| Formula | Symmetry | Case | Method | Remark | Result |
|---|---|---|---|---|---|
| ordered Sn<sub>0.5</sub>Si<sub>0.5</sub>O<sub>2</sub> | C222<sub>1</sub> | - | DFT (PBEsol) | - | hole mass (harmonic mean over directions) 3.917 m_e |
| AlIn<sub>5</sub>P<sub>6</sub> | Cm | - | DFT (PBEsol) | - | hole mass (harmonic mean over directions) 0.174 m_e |
| KLiTa2O6 | R3 | - | DFT (PBE) | - | hole mass (harmonic mean over directions) 1.629 m_e |
| ordered ZnS<sub>0.6</sub>Se<sub>0.4</sub> | R3m | - | DFT (PBEsol) | - | hole mass (harmonic mean over directions) 0.354 m_e |
| ordered GaP<sub>0.375</sub>As<sub>0.625</sub> | P2 | uniaxial [100] strain of -2.25% | r2SCAN meta-GGA | - | hole mass (harmonic mean over directions) 0.173 m_e; energy relative to the unstrained cell 4.841 meV/atom; uniaxial stress, positive in tension -3.135 GPa |
| Mo<sub>3</sub>WS<sub>6</sub>Se<sub>2</sub> | Cm | at 6 GPa | GFN1-xTB (tight binding) | - | hole mass (harmonic mean over directions) 0.691 m_e |
| zirconium chloride | P2/c | - | optB88-vdW | doubtful | hole mass (harmonic mean over directions) 1.763 m_e |
| Ba3HfSn2O9 | Cmmm | - | DFT (PBEsol) | doubtful | hole mass (harmonic mean over directions) 1.085 m_e |
| tungsten(IV) sulfide | - | isolated sheet | GLLB-SC | - | hole mass (harmonic mean over directions) 0.405 m_e |
| ordered Al<sub>0.75</sub>In<sub>0.25</sub>P | P-43m | (001) biaxial strain, ε = +1% | DFT (PBEsol) | - | hole mass (harmonic mean over directions) 0.351 m_e; energy relative to the unstrained cell 1.478 meV/atom; mean in-plane stress, positive in tension 1.108 GPa |
| B6P5N | Cm | +4.5% shear strain between [100] and [010] | r2SCAN+rVV10 | - | hole mass (harmonic mean over directions) 0.302 m_e |
| ordered Mg<sub>0.25</sub>Zn<sub>0.75</sub>O | P3m1 | (0001) biaxial strain, ε = +0.8% | GLLB-SC | - | hole mass (harmonic mean over directions) 0.923 m_e |
| BaPbO3 | Imma | -1% uniaxial strain along [100] | DFT (PBE) | doubtful: the gap is so narrow that the bands may be inverted | hole mass (harmonic mean over directions) 1.328 m_e |
| sodium metaniobate | R3m | - | DFT (PBEsol) | doubtful | hole mass (harmonic mean over directions) 1.655 m_e |
| Pb<sub>2</sub>SbNbO<sub>6</sub> | Amm2 | (001) biaxial strain, ε = +2.4% | r2SCAN meta-GGA | - | hole mass (harmonic mean over directions) 0.470 m_e |
| Hf<sub>3</sub>ZrSr<sub>4</sub>O<sub>12</sub> | Pmmm | at 2 GPa | DFT (PBE) | doubtful | hole mass (harmonic mean over directions) 1.202 m_e |